Computed values

With LDA, we obtain for Au substituting for Zn in Mg2IrZn2 [C2/c] (1 in 12) a density of states within about 0.4 eV of the Fermi level of 0.334 states/eV per atom. With r²SCAN, we obtain for an Y substitutional on Nb (YNb) in 1T-niobium(IV) selenide [No. 164] (1-in-9 replacement) a density of states within about 0.4 eV of the Fermi level of 0.518 states/eV per atom. With r2SCAN+rVV10, we obtain for Al4Ni3Co [No. 123] a density of states within about 0.4 eV of the Fermi level of 0.378 states/eV per atom, a spin polarisation near the Fermi level of -1.34 % and a largest spin moment on one atom of 1.031 μB. With PBEsol, we obtain for a neutral Sb-on-Sc antisite defect (SbSc) (next to 6 Sb) in Sc3Sb2S [No. 164] (supercell of 24 atoms) a density of states within about 0.4 eV of the Fermi level of 0.353 states/eV per atom. With r²SCAN, we obtain for CuPt5 [No. 123] a density of states within about 0.4 eV of the Fermi level of 1.282 states/eV per atom. Calculations on Al2Zr6P [No. 189] with AM05 yield a density of states within about 0.4 eV of the Fermi level of 1.030 states/eV per atom. Calculations on W4Mo3TaB4 [No. 38] with r2SCAN+SOC yield a density of states within about 0.4 eV of the Fermi level of 0.483 states/eV per atom. With PBEsol, we obtain for a Hg substitutional on Ga (HgGa) (next to 4 Au and 8 Rh) in Ga2AuRh4Mn [No. 123] (1-in-8 replacement) a density of states within about 0.4 eV of the Fermi level of 0.711 states/eV per atom, a spin polarisation near the Fermi level of 32.06 %, a net spin moment of the cell of 10.32 μB and a largest spin moment on one atom of 2.917 μB.